vdW-DF2 predicts that ThOHCl (space group R-3m, No. 166) (remark: without LO-TO splitting) has a highest zone-center phonon frequency of 1232 cm-1.
HISS gives InHCl (space group I4/mmm, No. 139) a lowest optical phonon at the zone centre (negative if imaginary) of 28.24 cm⁻¹.
PET-OMat-S (machine-learned potential) gives SrMg3Cu2 (space group P6/mmm, No. 191) (remark: without LO-TO splitting) a highest zone-center phonon frequency of 318 cm-1.
PBEsol predicts that LaRuGe2 (space group R-3m, No. 166) has a lowest optical phonon at the zone centre (negative if imaginary) of 125.6 cm⁻¹.